When a C atom (in a molecule with no bond to the surface; bonded to H, C and N; one of 2 alike) of intact adsorbed 1,3-dimethylimidazol-2-ylidene on α-cristobalite SiO2(101) with 2.4 OSiMe3 and 2.4 OH per nm² (coverage 0.61 per nm²) is calculated with r2SCAN ΔSCF on r2SCAN+rVV10 geometries (remark: its lab check passed, but had no case like this; one of several forms of this termination), the BE(C 1s) relative to E_vac of the surface prior to adsorption (single-line experimental calibration) is 290.98 eV.